* substitutional Y on the B site (Y_B) in freestanding monolayer h-BN: rev-vdW-DF2 (remark: the electrons may not be bound; the conduction band edge is a weakly bound state; such values missed their lab check) E$_{c}$ − ε(-/0) 0.38 eV
* O-site F dopant in amorphous InGaZnO (In/Ga/Zn = 1/4/1), at an O site originally bonded to Ga at 1.82 Å, Ga at 1.83 Å, Zn at 2.02 Å: hybrid DFT (HSE06) (remark: a learned potential made the glass; not checked against measurements; one site in one model; one of its charges may have a lower form; the ion has left its site, so it's more like an interstitial near a neutral vacancy; it settled at another place or with other bonds; includes a lasting rearrangement of the glass) E$_{c}$ − ε(-/+) -0.52 eV
* ferroelectric LiNbO$_{3}$, Ru interstitial ($\mathrm{Ru_{i}}$): DD-RSH-CAM (remark: a lower state may be missing; less sure for a partly filled d or f shell; the guest may have taken a host atom's site; this method missed its lab check) E$_{c}$ − ε(0/+) 0.51 eV
* interstitial H in amorphous In-Si-Zn-O with an In:Si:Zn atomic ratio of 3:1:2, 145-atom sample no. 5: HISS (remark: a learned potential made the glass; not checked against measurements) energy below the CB edge at which the formation energies of the most stable +1 site and the most stable -1 site cross (hydride only for charge -1) -0.43 eV, trap depth below E$_{C}$ of the (+1/-1) level, with the energetically preferred site taken for each charge -0.06 eV
* interstitial H in amorphous In-Ga-Sn-O with an In:Ga:Sn atomic ratio of 4:1:1, 155-atom sample no. 4: HSE06 (relaxed in HSE06) (remark: a learned potential made the glass; not checked against measurements; the RPA puts such levels lower in energy) energy below the CB edge at which the formation energies of the most stable +1 site and the most stable -1 site cross (hydride only for charge -1) -1.26 eV, trap depth below E$_{C}$ of the (+1/-1) level, with the energetically preferred site taken for each charge -1.04 eV
* O$_{2}$_i molecule in a-In-Ga-Zn-O at an In:Ga:Zn atomic ratio of 3:1:1, mean over sites beside voids: DFT (r2SCAN) (remark: a learned potential made the glass; not checked against measurements, and a related check on crystals missed) E$_{c}$ − ε(2-/-) -0.01 eV
* O-site F dopant in amorphous InGaZnO (In/Ga/Zn = 1/1/2), at an O site originally bonded to In at 2.04 Å, Zn at 2.07 Å, Zn at 2.10 Å, In at 2.17 Å: DFT (r2SCAN) (remark: a learned potential made the glass; not checked against measurements; one site in one model; one of its charges may have a lower form; in a larger cell the conduction band may take its electrons) E$_{c}$ − ε(-/+) -0.58 eV
* one Cl atom replacing one O atom in amorphous In-Ga oxide (In:Ga atomic ratio 3:1), at an O site originally bonded to In at 2.15 Å, In at 2.16 Å, In at 2.17 Å, In at 2.21 Å: hybrid DFT (HSE06) (remark: a learned potential made the glass; not checked against measurements; one site in one model; one of its charges may have a lower form; includes a lasting rearrangement of the glass; in a larger cell the conduction band may take its electrons) E$_{c}$ − ε(-/+) -1.15 eV
* interstitial O in amorphous In-Ga-Zn-O with an In:Ga:Zn atomic ratio of 2:1:2, at a site where it rests at charge 0 as a peroxide ion, with O bonded to Ga at 1.97 Å, In at 2.24 Å, and O bonded to Zn at 1.98 Å, Zn at 2.00 Å, Zn at 2.43 Å: HISS (remark: a learned potential made the glass; not checked against measurements, and a related check on crystals missed; a single hole may be bound too weakly; one site in one model; includes a lasting rearrangement of the glass) E$_{c}$ − ε(-/0) 0.81 eV, ε(-/0) − E$_{v}$ 2.33 eV
* interstitial H in amorphous In-Ga-Mg-O with an In:Ga:Mg atomic ratio of 1:1:1, 154-atom sample no. 3: DFT (r2SCAN) (remark: a learned potential made the glass; not checked against measurements; the RPA puts such levels lower in energy) energy below the CB edge at which the formation energies of the most stable +1 site and the most stable -1 site cross (hydride only for charge -1) -0.72 eV, trap depth below E$_{C}$ of the (+1/-1) level, with the energetically preferred site taken for each charge -0.43 eV
* low-density amorphous InGaZnO$_{4}$ (5.53 g/cm³) with one O atom replaced by F, at an O site originally bonded to Zn at 1.82 Å, Ga at 1.90 Å, In at 2.21 Å, In at 2.49 Å: DD-PBE0 (remark: a learned potential made the glass; not checked against measurements; one site in one model; one of its charges may have a lower form; includes a lasting rearrangement of the glass) E$_{c}$ − ε(-/+) 0.04 eV
* interstitial O in amorphous In-Ga-Zn-O with an In:Ga:Zn atomic ratio of 5:1:3, at a site where it rests at charge 0 as a peroxide ion, with O bonded to Zn at 1.97 Å, In at 2.35 Å, and O bonded to In at 2.11 Å, In at 2.16 Å: DD-PBE0 (remark: a learned potential made the glass; not checked against measurements, and a related check on crystals missed; a single hole may be bound too weakly; one site in one model) E$_{c}$ − ε(2-/-) 1.33 eV, ε(2-/-) − E$_{v}$ 1.45 eV
* O at an interstitial site in amorphous In-Zn oxide (In:Zn = 2:1 at. ratio), at a site where it rests at charge 0 as a peroxide ion, with O bonded to In at 2.21 Å, In at 2.37 Å, and O bonded to In at 2.18 Å, In at 2.18 Å: HISS (remark: a learned potential made the glass; not checked against measurements, and a related check on crystals missed; a single hole may be bound too weakly; one site in one model; includes a lasting rearrangement of the glass) E$_{c}$ − ε(-/0) 0.09 eV, E$_{c}$ − ε(2-/-) 2.05 eV, ε(-/0) − E$_{v}$ 2.74 eV, ε(2-/-) − E$_{v}$ 0.78 eV
* interstitial O in amorphous In-Ga-Zn-O with an In:Ga:Zn atomic ratio of 4:2:3, at a site where it rests at charge 0 as a peroxide ion, with O bonded to In at 2.14 Å, In at 2.25 Å, In at 2.34 Å, and O bonded to In at 2.15 Å: HSE06 (relaxed in HSE06) (remark: a learned potential made the glass; not checked against measurements, and a related check on crystals missed; one site in one model; includes a lasting rearrangement of the glass) E$_{c}$ − ε(2-/-) 1.02 eV, ε(2-/0) − E$_{v}$ 1.60 eV, ε(2-/-) − E$_{v}$ 1.25 eV
* monoclinic InAl$_{7}$N$_{8}$ (Cm), Si interstitial ($\mathrm{Si_{i}}$), an ordered alloy: r2SCAN with HSE06 band edges (remark: a lower state may be missing; not converged with the cell's size; the host's gap may be too narrow) E$_{c}$ − ε(-/0) 0.86 eV
* tetragonal GeSi$_{3}$ (P$\bar{4}$m2), Sr replacing Si (SrSi), an ordered alloy, on the 2g site with 2 Si + 2 Ge neighbours at a mean 2.38 Å: DD-RSH-CAM (remark: may be too deep; a charge may not be stable; this method missed its lab check) E$_{c}$ − ε(-/0) 0.23 eV
* 2H-MoS$_{2}$, Be replacing Mo (BeMo): DD-RSH-CAM E$_{c}$ − ε(2-/-) 0.44 eV
* oxygen vacancy in amorphous mixed In–Sb oxide, metal ratio In:Sb = 5:1, mean over sites: DD-PBE0 (remark: a learned potential made the glass; not checked against measurements; some of its traps are shallow in r2SCAN, and may ionise in a larger cell; leaves out sites that trap nothing; at some sites another trap is over 1 eV lower) E$_{c}$ − ε(0/2+) -0.11 eV, E$_{c}$ − E(+2/0), both charge states taken after any downhill hop -0.32 eV, E$_{C}$ − ε(+2/0), both charge states at one site 0.04 eV
* interstitial H in amorphous In-Sn-Zn-O with an In:Sn:Zn atomic ratio of 4:1:1, 150-atom sample no. 5: DD-PBE0 (remark: a learned potential made the glass; not checked against measurements) energy below the CB edge at which the formation energies of the most stable +1 site and the most stable -1 site cross (hydride only for charge -1) -1.05 eV, trap depth below E$_{C}$ of the (+1/-1) level, with the energetically preferred site taken for each charge -0.65 eV
* oxygen vacancy in amorphous mixed In–Ga oxide, metal ratio In:Ga = 1:1, 180-atom sample no. 4: HISS (remark: a learned potential made the glass; not checked against measurements) trap depth below E$_{C}$ of the (+2/0) level, with the energetically preferred site taken for each charge 0.21 eV
* O vacancy holding two H in amorphous In-Ga oxide (In:Ga = 1:5), mean over sites: DD-PBE0 (remark: a learned potential made the glass; not checked against measurements) E$_{c}$ − E(+2/0), both charge states taken after any downhill hop 0.44 eV
* interstitial oxygen in amorphous In$_{2}$O$_{3}$, at a site where it rests at charge 0 as a peroxide ion, with O bonded to In at 2.21 Å, In at 2.42 Å, and O bonded to In at 2.25 Å, In at 2.32 Å, In at 2.56 Å: HISS (remark: a learned potential made the glass; not checked against measurements, and a related check on crystals missed; a single hole may be bound too weakly; one site in one model) E$_{c}$ − ε(-/0) 1.15 eV, E$_{c}$ − ε(2-/-) 1.48 eV, ε(-/0) − E$_{v}$ 1.68 eV, ε(2-/-) − E$_{v}$ 1.35 eV
* interstitial O in amorphous In-Ga-Zn-O with an In:Ga:Zn atomic ratio of 10:1:1, at a site where it rests at charge 0 as a peroxide ion, with O bonded to In at 2.17 Å, In at 2.21 Å, and O bonded to In at 2.16 Å, In at 2.24 Å: DFT (r2SCAN) (remark: a learned potential made the glass; not checked against measurements, and a related check on crystals missed; the RPA puts such levels lower in energy; one site in one model; includes a lasting rearrangement of the glass) E$_{c}$ − ε(2-/0) 0.13 eV
* one Cl atom replacing one O atom in amorphous In-Zn oxide (In:Zn atomic ratio 1:5), at an O site originally bonded to Zn at 1.94 Å, Zn at 1.94 Å, Zn at 2.03 Å, Zn at 2.14 Å: DD-PBE0 (remark: a learned potential made the glass; not checked against measurements; one site in one model; one of its charges may have a lower form; includes a lasting rearrangement of the glass) E$_{c}$ − ε(-/+) -1.07 eV
* interstitial H in amorphous In-Mg oxide (In:Mg = 5:1), mean over samples: DD-PBE0 (remark: a learned potential made the glass; not checked against measurements; some of its traps are shallow in r2SCAN, and may ionise in a larger cell) trap depth below E$_{C}$ of the (+1/-1) level, with the energetically preferred site taken for each charge -0.64 eV
* O-site F dopant in amorphous InGaZnO (In/Ga/Zn = 3/2/1), mean over sites: DFT (r2SCAN) (remark: a learned potential made the glass; not checked against measurements; some of its traps are shallow in r2SCAN, and may ionise in a larger cell) E$_{c}$ − ε(-/+) -1.03 eV
* one F atom replacing one O atom in amorphous Ga-Zn oxide (Ga:Zn atomic ratio 2:1), mean over 7 sites with 2 Ga + 1 Zn around the replaced O: hybrid DFT (HSE06) (remark: a learned potential made the glass; not checked against measurements) E$_{c}$ − ε(-/+) -0.33 eV
* rutile TiO2 (P42/mnm), K on Ti's site: DD-RSH-CAM E$_{c}$ − ε(-/+) 3.19 eV
* interstitial H in amorphous In-Sn-Zn-O with an In:Sn:Zn atomic ratio of 1:1:1, mean over sites: HSE06 (relaxed in HSE06) (remark: a learned potential made the glass; not checked against measurements; the RPA puts such levels lower in energy) energy below the CB edge at which the +1 and -1 charge states have equal formation energies (only the hydride counted for -1) -1.19 eV
* an O vacancy in amorphous Ga-Zn oxide (Ga:Zn = 1:1), 162-atom sample no. 4: HSE06 (relaxed in HSE06) (remark: a learned potential made the glass; not checked against measurements; the RPA puts such levels lower in energy; corrected for the glass's own relaxation) trap depth below E$_{C}$ of the (+2/0) level, with the energetically preferred site taken for each charge 0.15 eV
* ferroelectric LiTaO3 (R3c), interstitial Al: DD-RSH-CAM (remark: a lower state may be missing; the guest may have taken a host atom's site; this method missed its lab check) E$_{c}$ − ε(2+/3+) 0.72 eV
* O-site Cl dopant in amorphous InGaZnO (In/Ga/Zn = 5/1/6), at an O site originally bonded to Ga at 1.82 Å, In at 2.13 Å, In at 2.19 Å: hybrid DFT (HSE06) (remark: a learned potential made the glass; not checked against measurements; one site in one model; the ion has left its site, so it's more like an interstitial near a neutral vacancy; includes a lasting rearrangement of the glass) E$_{c}$ − ε(-/+) -1.23 eV